Simulation summary

cubic perovskite CaZrO3 (at 3 GPa) was studied in LDA, where its conduction-band effective mass equals 0.48 m_0. CuPt-ordered Ga2PAs was studied in PBE+D4, where its calculated direct band gap equals 0.900 eV. In experiments on GaP0.5As0.5 (alloy, F-43m), the smallest direct gap is 2.04 eV (polycrystal, 1e+17 carriers per cm³, 300 K, electroreflectance).